Computed values

AuS2Cl in C2221
functional: BEEF-vdW
formation energy per atom: -0.21 eV per atom